With DFT-HSE06, we obtain for a regular C-C bond near the interface of SiO2 on the polar faces of 4H-SiC (model 4) (1.1 Å into the 4H-SiC from interface 1, the Si face, (0001), of 4H-SiC against SiO2) (remark: one site in one model; the defect moves or rebonds away from this site; this method missed its lab check) a +2/0 trap level above the valence band edge of 4H-SiC of 0.10 eV.